DFT results

When Pt2SSe2Te (P3m1) is calculated with BEEF-vdW, the elastic constant C33 is 10.54 GPa, the elastic constant C44 is 6.01 GPa and the Poisson's ratio (Voigt–Reuss–Hill average) is 0.234.

We ran rev-vdW-DF2 on KH4WNS4 (I-4) and found that its elastic constant C33 is 28.46 GPa, its elastic constant C44 is 2.37 GPa and its Poisson's ratio (Voigt–Reuss–Hill average) is 0.353.

When HfCuNi₃Zn (No. 160) is calculated with DFT-PBEsol, the elastic constant C33 is 316.8 GPa, the elastic constant C44 is 67.89 GPa, the Poisson's ratio (Voigt–Reuss–Hill average) is 0.315, the polycrystalline longitudinal elastic wave velocity vl is 5.209 km/s, the speed of sound (shear waves, polycrystal) is 2.709 km/s and the ΘD (elastic) is 388.3 K.

We ran DFT-PBEsol on LuGeS (No. 129) and found that its elastic constant C33 is 171.0 GPa, its elastic constant C44 is 40.51 GPa, its Poisson's ratio (Voigt–Reuss–Hill average) is 0.227, its polycrystalline longitudinal elastic wave velocity vl is 4.617 km/s, its speed of sound (shear waves, polycrystal) is 2.744 km/s and its ΘD (elastic) is 338.7 K.

When RuPd₂NiGe₂ (No. 115) is calculated with SOGGA, the elastic constant C33 is 317.0 GPa, the elastic constant C44 is 39.47 GPa, the Poisson's ratio (Voigt–Reuss–Hill average) is 0.396, the polycrystalline longitudinal elastic wave velocity vl is 4.983 km/s, the speed of sound (shear waves, polycrystal) is 2.069 km/s and the ΘD (elastic) is 289.4 K.

When barium gallate (No. 88) is calculated with DFT-PBEsol, the elastic constant C33 is 269.3 GPa, the elastic constant C44 is 18.50 GPa, the Poisson's ratio (Voigt–Reuss–Hill average) is 0.396, the polycrystalline longitudinal elastic wave velocity vl is 4.878 km/s, the speed of sound (shear waves, polycrystal) is 2.023 km/s and the ΘD (elastic) is 283.9 K.

We ran DFT-HSE06 on Sc₂HfInC (No. 123) and found that its elastic constant C33 is 307.9 GPa, its elastic constant C44 is 94.38 GPa, its Poisson's ratio (Voigt–Reuss–Hill average) is 0.177, its polycrystalline longitudinal elastic wave velocity vl is 5.981 km/s, its speed of sound (shear waves, polycrystal) is 3.747 km/s and its ΘD (elastic) is 465.0 K.

When Ca₂Sn₂GeP (No. 99) is calculated with DFT-PBEsol, the elastic constant C33 is 91.06 GPa, the elastic constant C44 is 16.53 GPa, the directionally averaged bare plasma frequency is 3.635 eV, the intraband plasma frequency ωp (E ∥ ab) is 4.042 eV, the ωp ∥ c is 2.639 eV and the mean ρ0 × λ over crystal directions is 23.31 10⁻¹⁶ Ω m².

When In5AlN3P3 (P3m1) is calculated with DFT-PBEsol, the elastic constant C33 is 179.7 GPa, the elastic constant C44 is 29.74 GPa, the Poisson's ratio (Voigt–Reuss–Hill average) is 0.319, the Vickers hardness HV from an empirical formula is 5.701 GPa, the polycrystalline longitudinal elastic wave velocity vl is 5.179 km/s and the speed of sound (shear waves, polycrystal) is 2.669 km/s.

When MgCdHg₂Te₄ (No. 111) is calculated with vdW-DF3-opt2, the elastic constant C33 is 46.48 GPa, the elastic constant C44 is 16.91 GPa, the Poisson's ratio (Voigt–Reuss–Hill average) is 0.356, the polycrystalline longitudinal elastic wave velocity vl is 2.944 km/s, the speed of sound (shear waves, polycrystal) is 1.392 km/s and the ΘD (elastic) is 142.3 K.

We ran DFT-PBEsol on Y₃HfCu₂ (No. 123) and found that its elastic constant C33 is 118.9 GPa, its elastic constant C44 is 48.66 GPa, its directionally averaged bare plasma frequency is 3.709 eV, its intraband plasma frequency ωp (E ∥ ab) is 4.093 eV, its ωp ∥ c is 2.786 eV and its mean ρ0 × λ over crystal directions is 13.96 10⁻¹⁶ Ω m².

When LaNiP (No. 109) is calculated with DFT-PBEsol, the elastic constant C33 is 198.0 GPa, the elastic constant C44 is 50.54 GPa, the Poisson's ratio (Voigt–Reuss–Hill average) is 0.302, the polycrystalline longitudinal elastic wave velocity vl is 5.276 km/s, the speed of sound (shear waves, polycrystal) is 2.811 km/s and the ΘD (elastic) is 353.9 K.